Calculated properties

B1WC run on Be4SeS3 [No. 38] finished: energy of mixing ΔE_mix (reference states: BeS and BeSe, both in space group P42/mnm) = 10.76 meV atom⁻¹